First-principles data

We ran r2SCAN meta-GGA on the (111) facet of Pd-Cd compound PdCd$_6$ in No. 63 and found that its electron work function is 4.1 eV. We ran HSE06 hybrid DFT on Bi3ScMo2O12 in C2/c and found that its calculated minimum vertical gap between the valence and conduction bands is 3.91 eV and its calculated E$_g$^SOC is 3.71 eV. When the (021) facet of TlAc$_3$O$_6$ (thallium actinium oxide) in No. 36 is calculated with r2SCAN meta-GGA (remark: may be polar), the surface energy σ is 1.0 J m-2. When the (100) surface of Ti3Zn2Ga in Cmmm is calculated with r2SCAN meta-GGA, the surface energy σ is 1.8 J m-2. When Cu$_2$ZnSiSeS$_3$ in No. 8 is calculated with r2SCAN+rVV10, the magnetic moment per atom is 0.0 μB per atom. When LiGeTe$_2$ in No. 2 is calculated with Boltzmann equation in r2SCAN, the average phonon broadening relative to mode frequency at room temperature from the BTE with the r2SCAN functional is 17.60 %. When the Pd-Cu-Cd compound Pd$_2$CuCd in No. 123 is calculated with DFT (PBEsol), the calculated energy band gap is 0.0 eV. We ran DFT (PBEsol) on La$_4$Al$_3$O$_{10}$ (lanthanum aluminum oxide) in No. 139 and found that its ΔE$_f$ is -3.3 eV/atom.